La₂Ni₄RhB₄ [Fmmm] by PBEsol+DMFT → calculated band gap 0.00 eV
LuSF [R-3m], strained +2.25% in shear between [0001] and [11-20] by DFT-r2SCAN → lowest optical phonon at the zone centre (negative if imaginary) 44.25 cm⁻¹, mean electronic relative permittivity 4.600, long-wavelength refractive index (mean over directions) 2.145
Lu₃Fe₂Co₆Ni [R-3m] by MS-PBEl → net moment 1.08 μB per atom
Zn₆S₅Te [C2] by DFT-r2SCAN → density 4.503 g/cm³, mean distance to the nearest neighbour 2.359 Å, lattice constant a 12.31 Å, lattice constant b 5.506 Å, lattice constant c 7.797 Å, β of the conventional cell 108.4 °